Calculated properties

HSE06 hybrid DFT run on interstitial O atom in the vicinity of the a-Al2O3/a-InGaZn4O7 interface, z = 0.3 Å into a-Al2O3 (z = 0 at interface 2), nearest bonded atoms 3 Al at q = 0 and 3 Al at q = -2 (remark: one site in one model; the defect moves or rebonds away from this site; not converged with the cell's size; this method missed its lab check; includes rebonding) finished: mass-weighted displacement ΔQ between the charge states (0/-2) = 14.2 amu^½ Å